Simulation summary

* TiW3 (space group Fm-3m, No. 225): r2SCAN ħω_ph at 50% of cumulative ρ(77 K) 18 meV
* BaGeS2 (space group P21/c, No. 14): r2SCAN+rVV10 (remark: without LO-TO splitting) maximum zone-center phonon frequency (no LO-TO splitting) 328 cm^-1
* WMo3Te2Se6 (space group P3m1): r2SCAN and r2SCAN+rVV10 high-frequency relative permittivity 13.7, lattice contribution to the static dielectric constant 0.51, refr. index 3.70, refractive index anisotropy (Δn) 1.439, optical reflectivity at photon energies below Eg 0.330, electronic polarisability 50.5 Å³ per formula unit
* SrCrSn(PO4)3 (space group R-3): r2SCAN+U and HSE06 highest polar LO phonon frequency 1247 cm^-1
* CdF6Rh (space group R-3, No. 148): r2SCAN E_above_hull 0.0 meV per atom, cohesion energy 3.48 eV per atom, volumetric mass density 4.99 g/cm^3
* tin(IV) selenide (space group R-3m, No. 166), valence-band holes: HSE06 + spin-orbit coupling Seebeck coefficient (1e+18 cm⁻³ doping, 300 K) 722 uV/K, Seebeck coefficient (1e+19 cm⁻³ doping, 300 K) 524 uV/K, Seebeck coefficient (1e+20 cm⁻³ doping, 300 K) 327 uV/K, Seebeck coefficient (1e+21 cm⁻³ doping, 300 K) 141 uV/K
* As2CaSr (space group P-62m, No. 189): r2SCAN + spin-orbit coupling (remark: The undoped crystal's own electrons and holes change the coefficient by 10 μV/K or more up to 10¹⁸ per cm³ at 300 K, up to 10¹⁹ at 600 K and up to 10²⁰ at 900 K, and the second set's often at heavier doping and lower temperature too. Those values, of which some even have their sign reversed, hang on the gap, and on giving electrons and holes the same relaxation time. r2SCAN usually makes a gap too narrow. HSE06 gives these bands a gap of 0.57 eV) undoped Seebeck coefficient α at 300 K (scattering rate ∝ DOS) 269 uV/K, undoped Seebeck coefficient α at 600 K (scattering rate ∝ DOS) 71 uV/K, undoped Seebeck coefficient α at 900 K (scattering rate ∝ DOS) -12 uV/K
* O4TaTi (space group I41md, No. 109), for T = 300 K: r2SCAN+U phonon frequency below which 50% of the heat is carried for a grain size of 100 nm 97 cm^-1, phonon frequency below which 90% of the heat is carried for a grain size of 100 nm 277 cm^-1